{"formula": "amorphous SiO₂ with 4.1 OH per 100 Å² of surface", "case": "HfI4 adsorbed on a full inhibitor layer of acetic acid (bound by AcOH + OH* → C2H3O2* + H2O; 3.4 per nm²), less one molecule per cell,, supercell area of 1.45 nm²", "xc": "r2SCAN+rVV10", "remark": "not checked against measurements; one patch of a glass that a learned potential made; the slab has a lower form", "adsorption energy for molecular (undissociated) adsorption, negative if favourable [eV]": -1.39}
{"formula": "clean Cu(111)", "case": "(cyclopentadienyl)tris(dimethylamido)hafnium adsorbed on a full inhibitor layer of 1-octanethiol (bound by OctSH → C8H17S* + ½ H2; 6.1 per nm²), less one molecule per cell,, supercell area of 1.48 nm²", "xc": "rev-vdW-DF2//r2SCAN+rVV10", "remark": "not checked against measurements", "adsorption energy for molecular (undissociated) adsorption, negative if favourable [eV]": -0.51}
{"formula": "a-Si₃N₄ with an areal density of 4.3 per nm² for NH₂ and 4.3 per nm² for NH", "case": "trimethoxy(phenyl)silane adsorbed, supercell area of 1.16 nm²", "xc": "ωB97M-V//r2SCAN+rVV10", "remark": "not checked against measurements; one patch of a glass that a learned potential made; the reference surface relaxed to a lower form; the slab has a lower form", "adsorption energy for molecular (undissociated) adsorption, negative if favourable [eV]": -1.09}
{"formula": "clean W(110)", "case": "Mo(CO)6 adsorbed on a full inhibitor layer of 1,2,4-triazole (bound by triazole → C2H3N3*; 2.7 per nm²), less one molecule per cell,, supercell area of 1.48 nm²", "xc": "r2SCAN+rVV10", "remark": "not checked against measurements", "adsorption energy for molecular (undissociated) adsorption, negative if favourable [eV]": -5.17}
{"formula": "clean TiN(100) surface", "case": "bis(tert-butylimido)bis(dimethylamido)molybdenum adsorbed on a full inhibitor layer of pyridine (bound by pyridine → C5H4N* + ½ H2; 4.5 per nm²), less one molecule per cell,, supercell area of 1.78 nm²", "xc": "optB88-vdW//r2SCAN+rVV10", "remark": "not checked against measurements", "adsorption energy for molecular (undissociated) adsorption, negative if favourable [eV]": -0.97}
{"formula": "OH-covered Cu₂O(100) (5.6 bridging OH per nm²), a model for native Cu oxide", "case": "bis(ethylcyclopentadienyl)ruthenium adsorbed on a full inhibitor layer of bis(dimethylamino)dimethylsilane (bound by SiMe2(NMe2)2 + H* → SiC4H12N* + C2H7N; 1.4 per nm²), less one molecule per cell,, supercell area of 1.43 nm²", "xc": "rev-vdW-DF2//r2SCAN+rVV10", "remark": "not checked against measurements", "adsorption energy for molecular (undissociated) adsorption, negative if favourable [eV]": -1.05}
{"formula": "clean Mo(110)", "case": "tricarbonyl(cycloheptatriene)molybdenum adsorbed on a full inhibitor layer of (dimethylamino)trimethylsilane (bound by SiMe3(NMe2) → SiC5H14N* + ½ H2; 2.0 per nm²), supercell area of 1.54 nm²", "xc": "optB88-vdW//r2SCAN+rVV10", "remark": "not checked against measurements; it binds more strongly between the inhibitors", "adsorption energy for molecular (undissociated) adsorption, negative if favourable [eV]": -0.74}
{"formula": "hydroxylated monoclinic ZrO₂(1̄11) with 4.5 bridging OH nm⁻²", "case": "bis(ethylcyclopentadienyl)ruthenium adsorbed on a full inhibitor layer of acetic acid (bound by AcOH + OH* → C2H3O2* + H2O; 4.5 per nm²), less one molecule per cell,, supercell area of 1.33 nm²", "xc": "ωB97M-V//r2SCAN+rVV10", "remark": "not checked against measurements", "adsorption energy for molecular (undissociated) adsorption, negative if favourable [eV]": -1.33}
{"formula": "bare (001) face of TiSi₂ in the C54 structure (Strukturbericht notation)", "case": "MoCl5 adsorbed on a full inhibitor layer of butanethiol (bound by BuSH → C4H9S* + H*; 5.1 per nm²), supercell area of 1.57 nm²", "xc": "r2SCAN+rVV10", "remark": "not checked against measurements; the adsorbed precursor is ionized, so this holds only at about one per cell; the slab has a lower form", "adsorption energy for molecular (undissociated) adsorption, negative if favourable [eV]": -1.62}
{"formula": "amorphous TiO2 with 4.1 OH per nm²", "case": "bis(ethylcyclopentadienyl)ruthenium adsorbed on a full inhibitor layer of ethanol (bound by EtOH + OH* → C2H5O* + H2O; 4.1 per nm²), less one molecule per cell,, 1.46 nm² cell", "xc": "optB88-vdW//r2SCAN+rVV10", "remark": "not checked against measurements; one patch of a glass that a learned potential made", "adsorption energy for molecular (undissociated) adsorption, negative if favourable [eV]": -1.01}
{"formula": "GaN(0001) with 75% of the surface Ga atoms bearing OH and 25% bearing H₂O", "case": "(dimethylamino)trimethylsilane adsorbed, supercell area of 1.05 nm²", "xc": "rev-vdW-DF2//r2SCAN+rVV10", "remark": "not checked against measurements; the polar slab has an unscreened field; the slab has a lower form", "adsorption energy for molecular (undissociated) adsorption, negative if favourable [eV]": -0.57}
{"formula": "amorphous HfO₂ with 6.7 OH per 100 Å² of surface", "case": "MoO2Cl2 adsorbed on a full inhibitor layer of (dimethylamino)trimethylsilane (bound by SiMe3(NMe2) + H* → SiC3H9* + C2H7N; 2.5 per nm²), less one molecule per cell,, supercell area of 1.19 nm²", "xc": "optB88-vdW//r2SCAN+rVV10", "remark": "not checked against measurements; one patch of a glass that a learned potential made", "adsorption energy for molecular (undissociated) adsorption, negative if favourable [eV]": -1.47}